Calculated properties

| Crystal | Space group | System | Method | Remark | Result |
|---|---|---|---|---|---|
| MgZn3Se4 | #215 | substitutional B on the Mg site (B_{Mg}), ordered compound, μ_i set to the pure elements | HSE06 | not checked against measurements | formation energy with Fermi level in mid gap 3.39 eV; most stable charge with Fermi level in mid gap 1 e; formation energy with Fermi level at valence band top (charge +1) 2.07 eV |
| CHC(O)O* + O* -> CC(O)O* + OH* on Ir (100) | - | - | rev-vdW-DF2 | - | C-H distance in the transition state (breaking bond) 1.38 Å; H-O distance in the transition state (forming bond) 1.26 Å; magnitude of the transition state's imaginary frequency (rigid slab) 1514 cm-1; net Bader charge on the adsorbate in the transition state -1.37 e; zero-point correction to the forward barrier -0.15 eV |
| SiF4 adsorbed on Si-terminated IrSi(011) (axes b < a < c) precovered with 10.2 F per nm² | - | 1.57 nm² cell | optB88-vdW//rev-vdW-DF2 | the same calculation in rev-vdW-DF2 missed its lab check on clean surfaces; the surface itself rearranges; the layer rearranges into a lower form than its reference; the layer has a lower arrangement that the search missed; the search may have missed a lower arrangement of the layer; may include a further rebuilding of the surface | adsorption energy (negative if bound) -0.30 eV; change in adsorption energy from the clean surface (positive if weaker) 0.02 eV |
| gas-phase formation of GaF2I and SiH2FI from GaF3 and SiH2I2 via ligand exchange | - | - | CCSD(T)//ωB97X-D3(BJ) | not checked against measurements | reaction enthalpy at 298 K -104.7 kJ/mol |
| fluorinated α-Al2O3(0001), with 15.3 bridging F per nm², then modified (O replaced by 2 F: 0.7 per nm²) | - | recoil ejection of AlF from the surface, 17.78 eV recoil of AlF as a whole along the outward surface normal, 3 Al-F bonds to the surface, Al 1.63 Å below the highest atom, 1.37 nm² cell, 0 K, single trajectory, departing fragment = kicked atoms plus any ligands still attached, minus any atoms that broke away | r2SCAN molecular dynamics | - | magnetic moment within the departing fragment's atomic spheres (at 6.27 fs) 0.00 μB; magnetic moment within the departing fragment's atomic spheres (at 12.79 fs) 0.00 μB; magnetic moment within the departing fragment's atomic spheres (at 20.15 fs) 0.00 μB; magnetic moment within the departing fragment's atomic spheres (at 29.85 fs) 0.00 μB; magnetic moment within the departing fragment's atomic spheres (at 43.74 fs) 0.37 μB; magnetic moment within the departing fragment's atomic spheres (at 59.68 fs) 0.36 μB |
| protonolysis reaction ZrCl4 + CH3CH(CH3)OH → Zr(CH3CH(CH3)O)Cl3 + HCl in the gas phase | - | - | transition-state theory with Eckart tunneling on CCSD(T)//ωB97X-D3(BJ) | the same calculation in ωB97M-V missed its lab check on rates; its basis overbinds saddles with such heavy atoms, so the barrier is probably too low | log10 of the rate constant in cm³ molecule⁻¹ s⁻¹ (100 °C, high-pressure limit) -13.6; log10 of the rate constant in cm³ molecule⁻¹ s⁻¹ (200 °C, high-pressure limit) -13.8; log10 of the rate constant in cm³ molecule⁻¹ s⁻¹ (300 °C, high-pressure limit) -14.0; log10 of the rate constant in cm³ molecule⁻¹ s⁻¹ (400 °C, high-pressure limit) -14.0 |
| θ-CuAl2 (211) twin boundary with Mg replacing Cu | - | solute coverage of 2.71 nm⁻² | PBEsol + Landauer transport | the same calculation in r2SCAN missed its lab check on pure metals' clean boundaries; may include another fault beside the boundary; a lower, rearranged form isn't counted; may not be converged | specific resistance added to the clean boundary's 0.062 fΩ m²; specific resistance 0.929 fΩ m²; mean electron reflection probability 47.8 %; Landauer conductance per area 0.5149 ×10¹⁵ S/m² |
| GaN(10-10)-supported Fe_3 cluster (bare support) | - | lowest-energy geometry found, no chemical reaction with the support | PBEsol | the same calculation in r2SCAN+rVV10 missed its lab check; a cluster changed between flat and heaped in this method | energy per atom relative to the bulk metal 1.75 eV; binding energy per atom against free atoms (positive if bound) 3.90 eV |